First-principles data

crystal & system & functional & calculated smallest direct gap [eV] \\
\hline
ZrSnS₄ & free-standing 2D crystal & HSE06@PBE & 1.770 \\